When FeMnSe₂ (space group Ibam) is calculated with DFT-r2SCAN, the crystallographic density Dx is 4.69 g cm⁻³, the formation energy ΔEcp relative to the most competing phases is 66 meV/atom and the cohesive energy (E_coh) is 3.85 eV/atom.
We ran r²SCAN+U on Ni₂Ag₇Cl₁₁ (space group C2/m) and found that its crystallographic density Dx is 4.87 g cm⁻³ and its formation energy ΔEcp relative to the most competing phases is 49 meV/atom.